DFT results

When MoPd (Pmma, no. 51) is calculated with OFR2, the theoretical band gap is 0.0 eV.

When Mg2Zn5Se2Te5 (R3m) (on the lattice of Mg2Cd5Se2Te5) is calculated with HSE06, the theoretical band gap is 1.3 eV.

We ran rev-vdW-DF2 on Ti3VC2P2 (P3m1) and found that its theoretical band gap is 0.0 eV.

We ran r2SCAN+rVV10 on rock-salt CaO (Fm-3m) (+2.4% uniaxial strain along [110]) and found that its theoretical band gap is 4.1 eV. As measured, unstrained CaO (Fm-3m) has a band gap of 7.0 eV.